| Formula | Symmetry | System | Functional | Remark | Result |
|---|---|---|---|---|---|
| CH2CHCHCH2 on Rh(111) | - | 1.01 nm² surface supercell | r²SCAN+rVV10//rev-vdW-DF2 | the slab's lower magnetic state isn't used | mean adsorption energy per adsorbate (negative if bound) (1.0 per nm²) -2.73 eV; mean adsorption energy per adsorbate (negative if bound) (2.0 per nm²) -2.63 eV; mean adsorption energy per adsorbate (negative if bound) (3.0 per nm²) -2.57 eV; mean adsorption energy per adsorbate (negative if bound) (4.0 per nm²) -2.13 eV |
| rock salt-type AlN:Zn,Ta (16.7% Zn, 8.33% Ta, relative to all cations) | - | zero pressure, one Al36Zn8Ta4N48 SQS | r²SCAN | not checked against measurements | lattice constant a 4.139 Å |
| polar orthorhombic (Pca21) Hf0.75Zr0.25O2 | - | stress-free, one quasi-random Hf24Zr8O64 cell, single domain, axis 1 the long one and 3 along the polarization as counted from fluorite | r²SCAN+rVV10 | - | clamped-ion piezoelectric constant e33 0.63 C/m²; internal-strain part of the piezoelectric constant e33 -2.09 C/m²; clamped-ion elastic constant C33 447 GPa |
| a-InGaZnO4 (6.9 OH/nm²) | - | reaction C3H9OSi* + H* → C3H10OSi at a full inhibitor layer of (dimethylamino)trimethylsilane (bound by SiMe3(NMe2) + H* → SiC3H9* + C2H7N; 3.4 per nm²), 1.16 nm² surface unit cell | transition-state theory on r²SCAN+rVV10 | this method missed its lab check on layers' densities and losses; one patch of a glass that a learned potential made; the saddle may be that of another motion; the slab has a lower form | Arrhenius activation energy of the forward reaction (250 °C) 1.59 eV; log10 of the prefactor of the forward reaction in s⁻¹ (250 °C) 13.4; log10 of the rate constant of the forward reaction in s⁻¹ (250 °C) -1.9; log10 of the reverse rate constant in s⁻¹ (250 °C) 10.9 |
| one Mo atom on free-standing pristine monolayer GaSe | - | - | rev-vdW-DF2 on r²SCAN+rVV10 geometries | the same calculation in r2SCAN+rVV10 missed its lab check | binding energy (at its deepest site, against the free atom, positive if bound) 3.61 eV |
| TiN | Fm-3m, #225 | interstitial O (O_i) diffusion | RPBE on rescaled r²SCAN geometries | not checked against measurements | migration barrier for diffusion in three dimensions (without zero-point energy) 1.07 eV; migration barrier for diffusion in three dimensions (with zero-point energy from r2SCAN) 1.02 eV |
| solid Sc(C5HMe4)2(allyl) (C5HMe4 has SMILES Cc1c(C)c(C)[cH-]c1C) | - | molecular crystal, SG P21/c, 4 f.u./primitive cell | r²SCAN-D4//rev-vdW-DF2 | the same calculation in rev-vdW-DF2 missed its lab check on differences between like compounds | static sublimation energy (no vibrations) 111.9 kJ/mol; sublimation enthalpy at 298 K (estimated as the static energy minus 2RT) 106.9 kJ/mol; D4 dispersion part of the static sublimation energy 77.0 kJ/mol |
| the reaction Ti(CH3)Br3* + H* → TiBr3* + CH4* on Al-terminated γ-TiAl(110) | - | - | optB88-vdW//rev-vdW-DF2 | this method puts whole depositions too far uphill | reaction energy (each species adsorbed separately) 0.19 eV |
| Ge(100)-(2×1):H,OH (one of each per dimer, OH at the same end of every dimer in a row) | - | band of the N-C stretch of CH3 bonded to N (mixed with the C-C stretch of CH3 bonded to C; skeletal bend at Hf bonded to three N and O; the lower in wavenumber of 2 such; one mode per cell) at the reacting site after the step O-H* + Hf(NEtMe)4 → O-Hf(NEtMe)3* + HNEtMe, 1.3 nm² supercell | GGA-PBEsol | the product may have lower forms | mean length of the stretching bonds 1.450 Å |
| amorphous SiO2 dried to 1.4 free OH per nm², with strained Si atoms exposed | - | reaction O-H* + Ru(tmm)(CO)3 → O-Ru(CO)3(tmm·H)* (Ru(tmm)(CO)3 = tricarbonyl(trimethylenemethane)ruthenium) at a full inhibitor layer of aniline (bound by aniline → C6H6N* + H*; 1.4 per nm²), less one molecule per cell,, 1.45 nm² slab cell, gas phase at 10 Pa | transition-state theory on r²SCAN+rVV10 | not checked against measurements; one patch of a glass that a learned potential made; the slab has a lower form; with estimated vibrations | Arrhenius activation energy of the reaction from the adsorbed state (250 °C) 1.02 eV; log10 of the prefactor of the reaction from the adsorbed state in s⁻¹ (250 °C) 12.5; log10 of the rate constant of the reaction from the adsorbed state in s⁻¹ (250 °C) 2.7; log10 of the reverse rate constant in s⁻¹ (250 °C) 0.5; log10 of the forward rate per site in s⁻¹, ignoring the reverse reaction (250 °C) -5.3 |
| Zn5Sr | P6/mmm, #191 | r²SCAN geometry | LAK + Boltzmann transport with a constant mean free path | the same calculation in r2SCAN missed its lab check | ordinary weak-field Hall coefficient at 295 K (negative if electron-like) (field along a) 1.80 ×10⁻¹⁰ m³/C; ordinary weak-field Hall coefficient at 295 K (negative if electron-like) (field along c) 0.378 ×10⁻¹⁰ m³/C; ordinary weak-field Hall coefficient at 295 K (negative if electron-like) (averaged over directions) 1.33 ×10⁻¹⁰ m³/C |
| wz-CoO(0001) with 5.7 bridging OH nm⁻², as a model of the native oxide on cobalt | - | reaction O-H* + HfCl4 → O-HfCl3* + HCl at a full inhibitor layer of butanethiol (bound by BuSH + OH* → C4H9S* + H2O; 5.7 per nm²), less one molecule per cell,, 1.40 nm² slab cell, gas phase at 10 Pa | transition-state theory on rev-vdW-DF2//r²SCAN+rVV10 | not checked against measurements; from a constrained structure, not a true saddle; the top may be a constrained point on the way into the layer; this method nearly closes the oxide's gap; with estimated vibrations | Arrhenius activation energy of the reaction from the adsorbed state (250 °C) 1.01 eV; log10 of the rate constant of the reaction from the adsorbed state in s⁻¹ (250 °C) 2.6; log10 of the reaction probability per collision (250 °C) -9.4 |
| the gas-phase dissociative electron attachment e⁻ + SnCl2(NH2)2 → SnCl2(NH2) + NH2⁻ | - | - | r²SCAN-D4//ωB97X-D3(BJ) | not checked against measurements | thermochemical threshold energy at 0 K 2.21 eV |
| SiHN(C(CH3)(NCH(CH3)2))(CH(CH3)2)* → SiN(C(CH3)(NCH(CH3)2))(CH(CH3)2)* + H* on Co(0001) | - | - | rev-vdW-DF2 | not checked against measurements | reaction energy (each species adsorbed separately) -0.36 eV |
| HfO2:Cd (Pca2₁, 3.12% cation-site substitution, 1.56% of O sites vacant for charge balance) | - | zero pressure, one Hf31CdO63 SQS | GGA-PBEsol | not checked against measurements | Hill bulk modulus 214 GPa; Hill shear modulus 105 GPa |
| neutral Sc atom interacting with a neutral Sb atom in vacuum | - | lowest state found, E(AB) − E(A) − E(B) | scalar-relativistic MP2 | not checked against measurements | interaction energy (0.6 Å apart) 1041.4 eV; interaction energy (0.7 Å apart) 609.7 eV; interaction energy (0.8 Å apart) 381.0 eV; interaction energy (0.9 Å apart) 250.1 eV; interaction energy (1 Å apart) 168.9 eV; interaction energy (1.1 Å apart) 114.8 eV |